Relaxed structures from a DFT study of an O vacancy near the interface of HfO2/SiO2 on Si(001) (model 2)

They can include metastable forms and reference structures, such as a clean host or a free molecule. Learned potentials proposed many of the starting structures, and made any amorphous part.

A periodic cell (H4Hf33O129Si122), relaxed in r2SCAN:
288
Lattice="10.8885 0 0 0 10.8885 0 -0.2638 -0.329 39.0348" pbc="T T T"
O 7.934 7.989 0.218
O 2.721 8.105 0.282
O 2.665 2.602 0.413
Si 1.639 6.925 0.626
Si 9.009 9.175 0.588
Si 7.329 1.607 0.674
Si 6.81 6.89 0.689
Si 1.562 1.475 0.824
Si 8.882 3.447 0.786
Si 3.755 3.738 0.838
Si 3.826 9.222 0.763
Si 10.757 8.031 1.77
Si 5.446 2.524 1.894
Si 10.732 2.58 1.997
Si 7.974 5.259 1.963
Si 2.61 5.341 2.091
Si 5.346 8.052 2.096
Si 2.647 10.742 2.079
Si 8.077 10.755 2.074
Si 9.434 6.653 3.234
Si 4.064 1.224 3.35
Si 1.189 9.354 3.296
Si 9.491 1.17 3.416
Si 6.655 3.928 3.369
Si 1.187 3.979 3.37
Si 4.004 6.656 3.431
Si 6.676 9.443 3.427
Si 2.633 2.598 4.663
Si 8.072 2.57 4.694
Si 10.739 5.337 4.713
Si 2.582 8.03 4.691
Si 8.089 8.018 4.661
Si 5.331 5.271 4.765
Si 10.815 10.7 4.756
Si 5.326 10.769 4.79
Si 1.302 1.212 6.048
Si 6.725 6.659 6.05
Si 6.718 1.239 6.093
Si 3.956 3.932 6.102
Si 9.408 3.943 6.067
Si 1.243 6.671 6.066
Si 3.94 9.379 6.081
Si 9.422 9.358 6.085
Si 5.356 2.591 7.447
Si 10.806 2.573 7.391
Si 2.599 5.315 7.434
Si 8.059 5.304 7.43
Si 5.333 8.008 7.404
Si 10.789 8.012 7.443
Si 2.615 10.749 7.448
Si 8.061 10.742 7.431
Si 3.999 1.212 8.779
Si 9.438 1.225 8.767
Si 1.25 3.938 8.779
Si 6.711 3.963 8.814
Si 3.974 6.668 8.799
Si 9.422 6.651 8.789
Si 1.25 9.38 8.803
Si 6.695 9.361 8.771
Si 2.645 2.589 10.108
Si 8.12 2.614 10.149
Si 10.765 5.283 10.141
Si 8.061 8.009 10.14
Si 5.345 10.726 10.122
Si 10.742 10.716 10.136
Si 5.336 5.315 10.166
Si 2.622 8.037 10.177
Si 1.252 1.211 11.392
Si 6.747 1.2 11.416
Si 3.997 3.925 11.51
Si 1.214 6.65 11.486
Si 6.717 6.666 11.527
Si 4.005 9.404 11.537
Si 9.385 9.361 11.538
Si 9.456 3.969 11.589
Si 2.573 -0.086 12.793
Si 0.008 2.545 12.832
Si 5.427 2.525 12.789
Si 2.589 5.299 12.816
Si 10.73 7.972 12.891
Si 5.41 8.065 12.896
Si 8.023 10.769 12.864
Si 8.034 5.321 12.957
Si 9.481 1.21 14.14
Si 3.955 1.282 14.123
Si 3.994 6.654 14.118
Si 1.249 9.39 14.128
Si 6.708 3.842 14.269
Si 1.356 3.875 14.255
Si 6.656 9.51 14.347
Si 9.335 6.716 14.39
Si 4.943 4.929 15.351
Si 10.524 4.949 15.407
Si 2.802 8.198 15.391
Si 3.375 3.148 15.459
Si 10.638 10.57 15.471
Si 8.36 2.683 15.56
Si 4.868 10.571 15.569
Si 8.273 8.488 15.718
O 9.405 3.882 15.936
O 3.864 9.324 15.935
O 9.517 9.501 16.047
H 0.397 0.321 16.65
O 0.445 5.343 16.744
O 2.088 7.482 16.665
H 5.244 5.28 16.769
O 5.05 0.432 17.015
O 8.028 1.901 16.952
O 3.788 2.745 17.027
O 7.552 8.333 17.199
Si 1.186 6.491 17.544
Si 4.643 1.713 17.937
O 0.012 7.372 18.212
Si 7.597 1.473 18.457
O 7.552 10.725 18.524
O 6.079 2.091 18.633
O 2.134 5.651 18.562
Si 7.581 9.113 18.629
O 3.895 7.462 19.1
O 3.582 1.508 19.175
O 8.908 8.638 19.433
O 4.199 9.985 19.428
O 6.343 8.529 19.531
O 8.654 2.043 19.551
Si 10.351 7.917 19.616
Si 3.082 6.206 19.729
Si 4.771 8.559 19.902
Si 3.646 0.344 20.263
O 4.195 5.182 20.255
O 0.593 8.785 20.308
O 10.483 3.818 20.57
O 9.972 6.604 20.563
Si 9.664 2.409 20.803
O 6.808 5.802 20.764
O 2.038 6.585 20.94
O 2.238 -0.12 20.968
O -0.142 1.16 20.982
Si 5.44 5.122 21.285
O 4.589 0.708 21.51
O 4.277 8.384 21.456
O 5.592 3.572 21.67
Hf 8.279 6.708 21.709
Hf 1.962 8.53 21.749
O 7.005 10.485 21.702
Hf 0.27 5.258 21.824
Si 1.019 0.556 21.924
O 8.8 2.454 22.184
O 9.138 8.644 22.214
Si 5.725 0.241 22.515
O 6.854 7.98 22.64
Si 7.744 9.377 22.645
O 0.673 10.036 22.702
O 9.225 5.45 22.822
O 5.108 5.775 22.794
O 1.673 1.598 22.922
O 0.585 7.382 22.992
O 0.032 3.731 23.064
O 2.068 5.047 23.134
O 6.135 1.508 23.452
Hf 5.438 3.528 23.611
Hf 4.945 7.729 23.618
O 2.941 8.226 23.554
O 5.441 10.006 23.685
Hf 9.155 3.342 23.92
Hf 10.372 8.889 24.048
O 8.211 10.092 24.024
Hf 1.661 3.21 24.117
O 3.715 2.772 24.282
O 7.236 3.993 24.263
Hf 1.976 6.583 24.48
O 8.962 7.743 24.99
Hf 6.737 0.37 25.206
O -0.086 2.426 25.209
O 3.848 6.533 25.154
O 8.305 1.863 25.259
O 6.181 7.49 25.272
O 0.669 5.245 25.356
O 0.116 10.28 25.423
O 0.671 7.851 25.638
O 5.247 4.316 25.825
O 9.131 4.486 25.918
O 2.095 3.362 26.129
Hf 9.984 6.35 26.128
O 5.875 1.903 26.152
Hf 9.841 0.843 26.282
Hf 3.941 2.638 26.396
Hf 7.205 3.57 26.381
O 5.755 9.989 26.412
Hf 7.49 8.543 26.475
O 8.251 10.467 26.517
Hf 5.206 6.229 26.711
Hf 0.271 3.726 27.016
O 3.329 0.841 27.136
Hf 1.241 9.463 27.142
O 3.104 8.687 27.262
O 6.878 5.206 27.502
O 8.961 7.546 27.491
O 9.76 2.347 27.671
O 6.232 7.731 27.843
O 0.064 0.053 27.896
O -0.125 5.575 27.869
Hf 4.54 10.039 28.094
O 3.842 6.051 28.179
O 7.291 2.768 28.287
O 3.902 3.332 28.28
O 1.157 2.685 28.497
O 0.77 8.087 28.514
Hf 2.841 1.678 29.129
O 6.465 10.034 29.06
O 2.386 10.274 29.115
Hf 2.75 7.518 29.168
O 4.662 0.797 29.328
Hf 9.92 7.15 29.298
Hf 10.466 1.411 29.437
Hf 6.633 1.238 29.528
Hf 7.192 4.463 29.511
O 8.626 0.668 29.596
O 4.401 8.536 29.625
O 8.872 5.467 29.726
Hf 4.142 4.628 29.933
Hf 6.365 8.062 29.911
O 5.911 5.963 29.956
O 8.494 8.381 30.109
O 5.705 3.128 30.227
O 2.67 5.868 30.436
O 1.39 1.227 30.533
O 3.028 3.1 30.713
O 10.423 2.941 30.896
O 10.49 10.395 30.875
O -0.187 6.51 31.01
O 1.958 8.158 30.99
Hf 1.6 10.098 31.008
Hf 8.485 10.271 31.27
O 7.833 3.833 31.373
O 7.058 1.084 31.469
Hf 9.67 4.761 31.562
O 6.694 9.216 31.66
Hf 1.384 2.86 31.848
O 4.925 4.662 32.101
Hf 1.56 6.543 32.222
O 3.029 10.553 32.219
Hf 6.13 2.815 32.308
O 0.77 4.65 32.445
O 5.384 7.356 32.485
O 4.743 1.526 32.887
Si 4.746 5.953 33.095
Si 6.076 8.718 33.091
O 8.789 10.291 33.24
O 9.006 5.329 33.316
O 3.185 6.213 33.318
Si 4.032 0.176 33.399
O 1.335 1.802 33.416
O 0.545 7.553 33.567
O 5.08 9.831 33.684
O 7.279 8.422 34.145
O 6.566 3.312 34.161
O 5.613 5.749 34.434
Si 1.441 0.538 34.531
Si 8.475 9.469 34.602
O 3.115 0.449 34.71
Si 9.238 5.09 34.879
O 10.166 3.748 35.094
Si 0.017 7.592 35.077
Si 6.387 4.536 35.178
O 9.82 8.793 35.222
O 10.069 6.284 35.547
O 7.855 4.972 35.699
O 1.016 1.866 35.908
O 1.618 4.705 35.949
O 7.84 10.313 35.855
Si 0.541 3.53 36.058
O 1.339 7.453 36.056
O 5.472 4.262 36.483
Si 1.916 6.11 36.771
O 3.533 6.153 36.937
O 9.511 1.011 36.983
Si 8.335 -0.065 37.299
Si 0.092 1.525 37.299
O 0.08 3.145 37.591
Si 4.684 5.173 37.55
O 7.142 0.672 38.146
O 1.131 5.923 38.192
O 8.999 9.643 38.212
O 0.79 0.586 38.388
H 8.832 3.512 38.413
O 5.75 6.058 38.392
O 3.952 4.104 38.494
H 4.192 9.498 38.596

A periodic cell (H4Hf33O129Si122, charge +1, net moment 1 μB), relaxed in r2SCAN:
288
Lattice="10.8885 0 0 0 10.8885 0 -0.2638 -0.329 39.0348" pbc="T T T"
O 7.938 7.991 0.202
O 2.72 8.108 0.272
O 2.663 2.601 0.409
Si 1.639 6.931 0.644
Si 9.011 9.174 0.592
Si 7.328 1.61 0.684
Si 6.82 6.889 0.689
Si 8.881 3.443 0.804
Si 3.751 3.742 0.847
Si 3.829 9.219 0.77
Si 1.579 1.473 0.873
Si 10.756 8.035 1.781
Si 5.445 2.529 1.899
Si 10.734 2.579 2.017
Si 7.979 5.263 1.973
Si 2.61 5.343 2.101
Si 5.351 8.047 2.095
Si 2.662 10.732 2.103
Si 8.076 10.753 2.075
Si 9.437 6.654 3.245
Si 1.19 9.353 3.311
Si 4.072 1.228 3.363
Si 9.489 1.165 3.425
Si 6.657 3.931 3.376
Si 1.19 3.983 3.385
Si 4.008 6.657 3.437
Si 6.676 9.441 3.43
Si 2.636 2.599 4.674
Si 8.072 2.57 4.7
Si 10.741 5.34 4.725
Si 2.585 8.028 4.7
Si 8.09 8.019 4.668
Si 5.333 5.272 4.772
Si 10.815 10.7 4.766
Si 5.332 10.768 4.798
Si 1.303 1.213 6.055
Si 6.721 1.239 6.101
Si 3.959 3.933 6.11
Si 9.408 3.942 6.073
Si 1.247 6.671 6.075
Si 6.727 6.659 6.056
Si 3.943 9.38 6.087
Si 9.423 9.358 6.093
Si 10.807 2.574 7.397
Si 2.601 5.314 7.442
Si 8.06 5.304 7.435
Si 5.335 8.008 7.409
Si 10.791 8.012 7.45
Si 8.063 10.742 7.439
Si 5.358 2.591 7.453
Si 2.617 10.748 7.454
Si 4.001 1.212 8.783
Si 9.44 1.225 8.773
Si 1.252 3.938 8.784
Si 6.713 3.963 8.819
Si 3.976 6.668 8.804
Si 9.425 6.65 8.793
Si 1.252 9.381 8.809
Si 6.696 9.361 8.776
Si 2.646 2.588 10.112
Si 10.766 5.283 10.145
Si 8.064 8.008 10.142
Si 5.347 10.725 10.125
Si 10.744 10.717 10.141
Si 8.122 2.614 10.153
Si 5.337 5.315 10.17
Si 2.625 8.037 10.181
Si 1.254 1.211 11.397
Si 6.749 1.2 11.419
Si 3.998 3.924 11.512
Si 1.216 6.65 11.489
Si 6.72 6.665 11.527
Si 4.006 9.405 11.54
Si 9.386 9.36 11.54
Si 9.458 3.968 11.592
Si 2.574 -0.087 12.797
Si 0.01 2.546 12.836
Si 5.427 2.524 12.789
Si 2.59 5.298 12.818
Si 10.731 7.971 12.893
Si 5.415 8.065 12.894
Si 8.025 10.767 12.865
Si 8.034 5.32 12.956
Si 9.484 1.206 14.139
Si 3.956 1.282 14.124
Si 4.001 6.653 14.113
Si 1.249 9.389 14.132
Si 6.708 3.84 14.267
Si 1.357 3.878 14.261
Si 6.659 9.509 14.348
Si 9.335 6.714 14.388
Si 4.946 4.93 15.35
Si 10.518 4.946 15.408
Si 2.809 8.196 15.384
Si 3.378 3.15 15.458
Si 10.639 10.568 15.475
Si 8.358 2.678 15.554
Si 4.87 10.569 15.567
Si 8.276 8.485 15.715
O 9.402 3.876 15.936
O 3.867 9.322 15.937
O 9.516 9.501 16.053
H 0.396 0.32 16.654
O 2.105 7.465 16.657
O 0.422 5.346 16.755
H 5.247 5.281 16.768
O 8.024 1.892 16.946
O 5.055 0.428 17.017
O 3.792 2.746 17.028
O 7.559 8.325 17.202
Si 1.183 6.494 17.532
Si 4.646 1.712 17.931
O 0.023 7.403 18.194
Si 7.596 1.466 18.448
O 7.559 10.717 18.532
O 6.08 2.084 18.637
O 2.114 5.651 18.567
Si 7.582 9.106 18.626
O 3.894 7.454 19.105
O 3.582 1.505 19.171
O 4.201 9.977 19.431
O 8.655 2.04 19.544
O 6.346 8.522 19.535
O 8.897 8.615 19.453
Si 10.358 7.922 19.602
Si 3.075 6.197 19.722
Si 4.775 8.551 19.898
O 4.182 5.165 20.248
Si 3.652 0.342 20.256
O 0.591 8.788 20.314
O 9.993 6.598 20.543
O 10.496 3.801 20.572
O 6.799 5.803 20.733
Si 9.67 2.393 20.786
O 2.041 6.581 20.945
O 2.247 -0.129 20.97
O -0.139 1.143 20.966
Si 5.441 5.112 21.258
O 4.591 0.711 21.506
O 4.282 8.375 21.458
O 5.611 3.564 21.65
Hf 8.277 6.717 21.656
Hf 1.972 8.529 21.736
O 7.015 10.495 21.711
Hf 0.268 5.258 21.799
Si 1.022 0.549 21.912
O 8.815 2.437 22.177
O 9.139 8.649 22.221
Si 5.725 0.247 22.511
O 6.852 7.974 22.618
Si 7.737 9.372 22.646
O 0.679 10.034 22.702
O 9.201 5.452 22.779
O 5.112 5.758 22.778
O 1.663 1.603 22.908
O 0.585 7.376 22.994
O 0.025 3.761 23.079
O 2.077 5.04 23.134
O 6.127 1.514 23.457
O 2.942 8.218 23.55
Hf 5.437 3.548 23.587
Hf 4.945 7.723 23.592
O 5.439 10.008 23.68
Hf 9.145 3.341 23.897
Hf 10.377 8.876 24.021
O 8.185 10.062 24.047
Hf 1.658 3.204 24.104
O 3.721 2.782 24.274
O 7.231 3.996 24.264
Hf 1.983 6.574 24.468
O 8.969 7.728 24.983
O 3.855 6.522 25.145
Hf 6.724 0.37 25.199
O 8.3 1.86 25.248
O -0.092 2.422 25.199
O 6.186 7.484 25.253
O 0.681 5.245 25.372
O 0.108 10.271 25.41
O 0.676 7.847 25.644
O 5.253 4.311 25.828
O 9.137 4.479 25.917
O 2.088 3.339 26.124
Hf 9.986 6.344 26.121
O 5.879 1.892 26.182
Hf 9.836 0.837 26.257
Hf 3.949 2.65 26.375
Hf 7.21 3.558 26.373
Hf 7.508 8.545 26.437
O 5.749 9.979 26.404
O 8.245 10.474 26.524
Hf 5.221 6.23 26.686
Hf 0.267 3.723 26.997
O 3.344 0.848 27.136
Hf 1.225 9.44 27.108
O 3.097 8.695 27.254
O 6.884 5.197 27.5
O 8.975 7.561 27.483
O 9.758 2.333 27.66
O 6.259 7.727 27.822
O 0.062 0.039 27.886
O -0.137 5.572 27.876
Hf 4.536 10.054 28.074
O 3.856 6.056 28.167
O 7.306 2.766 28.295
O 3.895 3.336 28.271
O 1.148 2.685 28.494
O 0.781 8.09 28.526
Hf 2.841 1.681 29.103
Hf 2.764 7.517 29.146
O 6.468 10.045 29.05
O 2.401 10.292 29.109
O 4.657 0.798 29.344
Hf 9.926 7.144 29.281
Hf 10.468 1.406 29.401
Hf 6.63 1.238 29.519
Hf 7.187 4.463 29.499
O 8.633 0.673 29.623
O 4.409 8.543 29.607
O 8.859 5.476 29.735
Hf 4.144 4.641 29.908
O 5.907 5.968 29.949
Hf 6.377 8.067 29.868
O 8.497 8.386 30.1
O 5.694 3.132 30.217
O 2.661 5.865 30.418
O 1.389 1.225 30.536
O 3.009 3.119 30.698
O 10.432 2.952 30.874
O 10.499 10.35 30.878
O -0.19 6.515 31.01
O 1.996 8.156 30.991
Hf 1.589 10.083 30.962
Hf 8.482 10.256 31.256
O 7.824 3.823 31.375
O 7.03 1.078 31.469
Hf 9.659 4.762 31.55
O 6.691 9.204 31.656
Hf 1.377 2.879 31.802
O 4.919 4.657 32.094
Hf 1.565 6.547 32.204
Hf 6.116 2.809 32.287
O 0.77 4.646 32.429
O 2.838 10.539 32.387
O 5.363 7.351 32.509
O 4.672 1.512 32.834
Si 4.736 5.939 33.098
Si 6.069 8.709 33.083
O 8.806 10.301 33.234
O 9.008 5.302 33.318
O 3.171 6.186 33.318
Si 4.011 0.164 33.385
O 1.291 1.867 33.459
O 0.551 7.551 33.566
O 5.047 9.825 33.66
O 7.274 8.443 34.145
O 6.52 3.277 34.158
O 5.606 5.728 34.433
Si 8.479 9.481 34.595
Si 1.603 0.859 34.663
O 3.178 0.514 34.791
Si 9.215 5.081 34.882
O 10.163 3.743 35.13
Si 0.01 7.578 35.07
Si 6.359 4.504 35.179
O 9.856 8.826 35.196
O 10.036 6.289 35.542
O 7.836 4.931 35.691
O 7.856 10.323 35.851
O 1.044 1.871 35.964
O 1.621 4.719 35.968
Si 0.52 3.589 36.114
O 1.328 7.455 36.053
O 5.445 4.243 36.483
Si 1.93 6.135 36.796
O 3.544 6.168 36.936
O 9.531 1.006 36.96
Si 8.336 -0.065 37.307
Si 0.068 1.535 37.387
O 0.089 3.153 37.625
Si 4.684 5.171 37.561
O 7.156 0.689 38.14
O 1.129 5.931 38.198
O 9.009 9.647 38.209
O 0.794 0.58 38.421
H 8.816 3.502 38.424
O 5.767 6.042 38.387
O 3.924 4.113 38.492
H 4.185 9.502 38.6

A periodic cell (H4Hf33O129Si122, charge +2), relaxed in r2SCAN:
288
Lattice="10.8885 0 0 0 10.8885 0 -0.2638 -0.329 39.0348" pbc="T T T"
O 7.936 7.998 0.217
O 2.722 8.116 0.28
O 2.667 2.607 0.42
Si 1.643 6.933 0.615
Si 9.011 9.183 0.575
Si 7.334 1.617 0.658
Si 6.812 6.894 0.673
Si 3.831 9.231 0.749
Si 1.572 1.478 0.843
Si 8.887 3.459 0.776
Si 3.754 3.75 0.832
Si 10.759 8.04 1.773
Si 5.451 2.531 1.892
Si 10.732 2.592 2.003
Si 7.979 5.268 1.962
Si 2.609 5.352 2.094
Si 5.348 8.059 2.089
Si 2.66 10.741 2.089
Si 8.078 10.766 2.07
Si 9.437 6.66 3.227
Si 4.072 1.233 3.346
Si 1.191 9.362 3.293
Si 9.489 1.179 3.412
Si 6.658 3.938 3.362
Si 1.19 3.989 3.367
Si 4.006 6.667 3.424
Si 6.679 9.448 3.414
Si 2.637 2.605 4.667
Si 8.071 2.58 4.699
Si 10.741 5.347 4.717
Si 2.583 8.039 4.696
Si 8.091 8.024 4.663
Si 5.334 5.28 4.765
Si 10.816 10.708 4.757
Si 5.334 10.777 4.792
Si 1.302 1.22 6.044
Si 6.725 6.667 6.046
Si 6.721 1.247 6.092
Si 3.959 3.942 6.097
Si 9.41 3.953 6.063
Si 1.244 6.678 6.064
Si 3.944 9.39 6.076
Si 9.424 9.366 6.081
Si 10.807 2.582 7.397
Si 2.601 5.322 7.44
Si 8.061 5.313 7.435
Si 5.336 8.017 7.409
Si 8.065 10.749 7.438
Si 5.356 2.6 7.453
Si 10.788 8.02 7.45
Si 2.616 10.757 7.451
Si 4 1.22 8.776
Si 9.439 1.234 8.767
Si 1.251 3.948 8.778
Si 6.714 3.97 8.812
Si 3.975 6.677 8.797
Si 9.422 6.659 8.79
Si 1.254 9.387 8.801
Si 6.697 9.37 8.77
Si 2.646 2.597 10.116
Si 5.346 10.735 10.129
Si 10.746 10.726 10.144
Si 8.12 2.619 10.158
Si 5.34 5.325 10.172
Si 10.766 5.291 10.15
Si 2.622 8.043 10.184
Si 8.06 8.018 10.151
Si 1.254 1.222 11.394
Si 6.745 1.209 11.42
Si 3.999 3.936 11.508
Si 1.215 6.659 11.49
Si 6.716 6.674 11.531
Si 4.005 9.411 11.536
Si 9.386 9.373 11.537
Si 9.454 3.976 11.591
Si 2.574 -0.078 12.806
Si 5.426 2.537 12.801
Si 0.007 2.551 12.847
Si 2.591 5.308 12.825
Si 10.73 7.981 12.902
Si 5.407 8.073 12.909
Si 8.022 10.777 12.876
Si 8.035 5.33 12.968
Si 9.482 1.213 14.146
Si 3.956 1.29 14.125
Si 3.995 6.659 14.125
Si 1.247 9.402 14.132
Si 1.368 3.875 14.256
Si 6.71 3.853 14.276
Si 6.656 9.515 14.349
Si 9.337 6.724 14.392
Si 4.952 4.945 15.369
Si 10.529 4.95 15.416
Si 2.795 8.202 15.407
Si 3.388 3.158 15.479
Si 10.641 10.578 15.49
Si 8.358 2.683 15.577
Si 4.866 10.577 15.587
Si 8.273 8.494 15.737
O 9.408 3.883 15.925
O 3.862 9.329 15.93
O 9.519 9.506 16.042
H 0.399 0.329 16.667
O 0.459 5.341 16.739
O 2.069 7.491 16.665
H 5.257 5.301 16.782
O 5.043 0.446 17.017
O 8.022 1.901 16.955
O 3.795 2.754 17.036
O 7.547 8.337 17.202
Si 1.183 6.49 17.56
Si 4.642 1.721 17.959
O -0.004 7.356 18.216
Si 7.597 1.471 18.471
O 7.539 10.724 18.515
O 6.081 2.097 18.638
O 2.146 5.651 18.554
Si 7.578 9.114 18.642
O 3.884 7.476 19.095
O 3.576 1.512 19.182
O 8.916 8.652 19.424
O 4.217 9.998 19.427
O 8.662 2.038 19.547
O 6.342 8.52 19.532
Si 10.345 7.912 19.626
Si 3.089 6.209 19.73
Si 4.769 8.563 19.903
O 4.212 5.19 20.238
Si 3.646 0.344 20.271
O 0.599 8.774 20.301
O 10.482 3.82 20.561
O 9.961 6.603 20.572
Si 9.671 2.41 20.804
O 6.823 5.797 20.763
O 2.04 6.575 20.938
O 2.238 -0.13 20.963
O -0.136 1.162 20.983
Si 5.451 5.121 21.276
O 4.585 0.715 21.515
O 4.271 8.385 21.454
O 5.598 3.569 21.658
Hf 8.28 6.693 21.735
Hf 1.964 8.524 21.749
O 7.001 10.483 21.698
Hf 0.276 5.25 21.825
Si 1.022 0.549 21.923
O 8.797 2.454 22.178
O 9.134 8.64 22.209
Si 5.724 0.241 22.516
O 6.85 7.977 22.638
Si 7.739 9.374 22.64
O 0.671 10.027 22.695
O 9.238 5.435 22.84
O 5.114 5.771 22.786
O 1.686 1.58 22.925
O 0.043 3.708 23.047
O 0.584 7.375 22.991
O 2.069 5.04 23.135
O 6.138 1.507 23.453
Hf 5.445 3.529 23.599
Hf 4.945 7.724 23.614
O 2.94 8.217 23.553
O 5.441 10.004 23.684
Hf 9.161 3.34 23.912
Hf 10.371 8.882 24.036
O 8.207 10.081 24.024
Hf 1.668 3.196 24.109
O 3.723 2.772 24.278
O 7.24 3.991 24.263
Hf 1.979 6.575 24.478
O 8.961 7.732 24.98
Hf 6.736 0.366 25.202
O -0.083 2.422 25.204
O 3.85 6.522 25.152
O 8.307 1.858 25.252
O 6.184 7.479 25.266
O 0.667 5.239 25.355
O 0.116 10.272 25.412
O 0.67 7.844 25.642
O 5.255 4.308 25.824
O 9.135 4.474 25.922
O 2.097 3.353 26.126
Hf 9.979 6.341 26.119
O 5.881 1.892 26.167
Hf 9.841 0.836 26.264
Hf 3.95 2.641 26.384
Hf 7.211 3.557 26.377
O 5.756 9.978 26.408
Hf 7.497 8.54 26.458
O 8.253 10.463 26.514
Hf 5.215 6.22 26.697
Hf 0.271 3.723 27.003
O 3.343 0.842 27.136
Hf 1.232 9.443 27.121
O 3.1 8.684 27.257
O 6.882 5.194 27.505
O 8.969 7.549 27.485
O 9.76 2.335 27.663
O 6.244 7.721 27.833
O 0.063 0.039 27.889
O -0.129 5.574 27.868
Hf 4.538 10.042 28.08
O 3.851 6.044 28.175
O 7.3 2.76 28.293
O 3.902 3.327 28.277
O 1.153 2.681 28.494
O 0.779 8.086 28.525
Hf 2.841 1.674 29.11
O 6.471 10.034 29.054
O 2.395 10.283 29.106
Hf 2.761 7.509 29.152
O 4.657 0.788 29.344
Hf 9.926 7.138 29.283
Hf 10.467 1.406 29.407
Hf 6.629 1.231 29.521
Hf 7.189 4.457 29.503
O 8.631 0.665 29.615
O 4.405 8.536 29.615
O 8.867 5.462 29.729
Hf 4.144 4.63 29.917
Hf 6.37 8.056 29.882
O 5.908 5.958 29.956
O 8.494 8.375 30.102
O 5.698 3.124 30.224
O 2.665 5.858 30.43
O 1.387 1.22 30.535
O 3.013 3.107 30.704
O 10.432 2.948 30.876
O 10.496 10.35 30.877
O -0.189 6.509 31.011
O 1.989 8.15 30.991
Hf 1.589 10.079 30.965
Hf 8.482 10.247 31.248
O 7.827 3.822 31.381
O 7.036 1.072 31.469
Hf 9.661 4.758 31.552
O 6.689 9.197 31.66
Hf 1.378 2.87 31.809
O 4.919 4.648 32.104
Hf 1.564 6.539 32.204
Hf 6.124 2.801 32.29
O 0.767 4.642 32.437
O 2.876 10.54 32.35
O 5.362 7.342 32.511
O 4.693 1.509 32.858
Si 4.73 5.933 33.102
Si 6.065 8.702 33.085
O 8.805 10.289 33.23
O 9.005 5.318 33.318
O 3.167 6.182 33.331
Si 4.017 0.159 33.388
O 1.295 1.852 33.454
O 0.548 7.554 33.562
O 5.05 9.816 33.671
O 7.269 8.43 34.149
O 6.544 3.277 34.163
O 5.596 5.723 34.445
Si 1.555 0.76 34.62
Si 8.475 9.468 34.583
O 3.161 0.495 34.776
Si 9.22 5.086 34.876
O 10.159 3.741 35.118
Si 0.008 7.581 35.063
Si 6.374 4.505 35.172
O 9.837 8.81 35.212
O 10.056 6.28 35.548
O 7.843 4.946 35.698
O 7.848 10.319 35.842
O 1.039 1.861 35.941
O 1.628 4.71 35.956
Si 0.529 3.57 36.08
O 1.33 7.459 36.052
O 5.467 4.239 36.491
Si 1.928 6.128 36.764
O 3.542 6.166 36.931
O 9.521 1.015 36.974
Si 8.334 -0.063 37.283
Si 0.081 1.53 37.34
Si 4.688 5.174 37.537
O 0.098 3.146 37.606
O 7.149 0.681 38.136
O 1.14 5.928 38.186
O 9.004 9.654 38.206
O 0.791 0.585 38.408
H 8.838 3.532 38.405
O 5.756 6.056 38.383
O 3.937 4.124 38.494
H 4.19 9.511 38.581
